First-principles data

r2SCAN+rVV10+SOC predicts that the (11$\bar{2}$0) Mo$_2$Ti surface [P$\bar{3}$m1] (t$_{film}$ = 8.8 Å) (remark: doubtful: it includes the strain energy of another functional's geometry) has a γ$_{surf}$ of 2.91 J m⁻².

MACE-MPA-0 (machine-learned potential) gives the (110) α-lithia surface (t$_{film}$ = 14.6 Å) a γ$_{surf}$ of 0.86 J m⁻².

EAM (force field) gives the (100) Al$_2$Zr$_3$ surface [P4$_2$/mnm] (t$_{film}$ = 15.2 Å) a γ$_{surf}$ of 1.19 J m⁻².

DFT-HSE06 predicts that the (100) AlCsTe$_2$ surface [I4/mcm] (t$_{film}$ = 9.0 Å) has a γ$_{surf}$ of 0.15 J m⁻².

DFT-HSE06 gives the (11$\bar{2}$0) Zn$_4$HgSTe$_4$ surface [R3m] (t$_{film}$ = 6.4 Å) a γ$_{surf}$ of 0.20 J m⁻².

PET-OMAD-S (machine-learned potential) gives the (100) Ca$_5$Sr$_4$Ba$_4$ surface [I4/m] (t$_{film}$ = 7.4 Å) a γ$_{surf}$ of 0.31 J m⁻².

DFT-PBEsol gives the (110) Mo$_2$NbTa surface [P4/mmm] (t$_{film}$ = 6.8 Å) a γ$_{surf}$ of 3.04 J m⁻².

DFT-PBEsol gives the (110) AlIrTiMg surface [F$\bar{4}$3m] (t$_{film}$ = 8.8 Å) a γ$_{surf}$ of 1.89 J m⁻².